Simulation summary

| Formula | Space group | System | expt. | Functional | Remark | Energy of formation [eV per atom] |
|---|---|---|---|---|---|---|
| tetragonal Zn2ZrGe | P4/mmm, #123 | - | - | DFT-PBEsol | - | -0.44 |
| In2CuSn | Fm-3m | - | - | DFT-PBE | doubtful: it includes the strain energy of another functional's geometry | 0.25 |
| monoclinic Cu2PtAl | P2/m, #10 | - | - | DFT-PBE | - | -0.42 |
| BaSrZr2O6 | Amm2 | - | - | PW91 | doubtful: it includes the strain energy of another functional's geometry | -3.45 |
| tetragonal ordered Si0.125Ge0.875 | I-42m, #121 | - | - | DFT-PBE | - | 0.01 |
| TiZrTaS6 | - | ultrathin sheet | - | PBE+rVV10L | - | -1.29 |
| W2Sn2S3Se5 | Pm | - | - | PBE+D3(BJ) | - | -0.30 |
| Al4P3As | P-4m2 | - | - | PET-OMat-S+D3(BJ) (machine-learned potential) | - | -0.53 |
| CdTe | - | - | formation enthalpy -24 kcal/mol, or -0.52 eV/atom (300 K) | DFT-PBE | - | -0.46 |
| Zr2TiN2O | I4/mmm | - | - | vdW-DF2 | doubtful: it includes the strain energy of another functional's geometry | -2.03 |
| ZrSi2N4 | Cc | - | - | MACE-MPA-0 (machine-learned potential) | - | -1.06 |
| hexagonal SbAgSn2Al2 | P-6m2, #187 | - | - | DFT-PBE | - | 0.17 |